DFT results

[r2SCAN on r2SCAN+rVV10 geometries] 0.25 ML O(hcp)/Ru(0001)-(2×2), C atom (bonded to 3 H and Si; C-Si 1.87 Å; one of 3 alike) of intact adsorbed SiMe4, surface coverage 0.99 nm⁻² (remark: the hole is probably overscreened in this small cell): Bader charge of C with the core hole (hole charge included) = -1.40 e, gain in QTAIM electron population of the adsorbate due to the core hole (exaggerates the charge transfer) = 0.22
[r2SCAN on r2SCAN+rVV10 geometries] am-SiO₂ with a surface concentration of 4.1 Si-CH₃ moieties per nm², C atom (in a molecule with no bond to the surface; bonded to 3 H and O; one of 3 alike) of intact adsorbed SiPh(OMe)3, surface coverage 0.69 nm⁻² (remark: one small patch, and a learned potential made the glass): ground-state partial charge on C from Bader analysis = 0.54 e, Bader charge of C with the core hole (hole charge included) = -0.56 e, gain in QTAIM electron population of the adsorbate due to the core hole (exaggerates the charge transfer) = 0.04, CLS_max − CLS_min for C 1s over like atoms (initial state) = 0.28 eV